DFT results

CaLu2O4 (space group Fd-3m) / Slack's formula on r2SCAN's elastic constants / Slack-model lattice thermal conductivity κL at 300 K 3.5 W/mK
AcBi2NiReO9 (space group P21) / Slack's formula on r2SCAN+U's elastic constants / Slack-model lattice thermal conductivity κL at 300 K 3.2 W/mK